DFT results

When (111) cleavage through a layer of substitutional Au on Rh sites in rhodium metal in Fm3̄m (Au areal density 4.0 nm⁻², i.e. 1 per 4 in-plane primitive cells, uncharged cell, interlayer spacing 2.19 Å at the cut) is calculated with DFT (r2SCAN) (remark: r2SCAN probably overstates the clean faces' magnetism), the largest local moment μ_max for a cleavage gap opened by 0.65 Å without relaxation is 0.34 Bohr magnetons, the largest local moment μ_max for a cleavage gap opened by 0.9 Å without relaxation is 0.50 Bohr magnetons, the largest local moment μ_max for a cleavage gap opened by 1.4 Å without relaxation is 0.64 Bohr magnetons, the largest local moment μ_max for a cleavage gap opened by 2.2 Å without relaxation is 0.70 Bohr magnetons and the max. atomic magnetic moment (rigid cleavage, fully separated) is 0.69 Bohr magnetons.

We ran RPBE on rescaled PBEsol geometries on a free-standing (112̄0) slab, 1.84 nm thick, of cobalt in P6₃/mmc (15-atomic-layer-thick film) (remark: a lower magnetic state may have been missed) and found that its max. site magnetic moment is 1.91 Bohr magnetons, its lowest site magnetic moment (largest moment taken as positive) is 1.64 Bohr magnetons and its Σμ_i over all atoms in the 30-atom cell is 50.78 Bohr magnetons.

We ran RPBE on rescaled r²SCAN geometries on an unsupported Ø 0.79 nm nanowire with [110] axial orientation, made of tantalum carbide in Fm3̄m (14 atoms per unit cell, composition Ta₇C₇) (remark: functionals differ widely on its moments) and found that its max. site magnetic moment is 0.27 Bohr magnetons, its lowest site magnetic moment (largest moment taken as positive) is -0.01 Bohr magnetons and its Σμ_i over all atoms in the 14-atom cell is 0.72 Bohr magnetons.